{"formula": "CuGeF₆", "sg": "P1̄, no. 2", "xc": "DFT-r2SCAN", "remark": "without LO-TO splitting", "top optical phonon [cm⁻¹]": 658}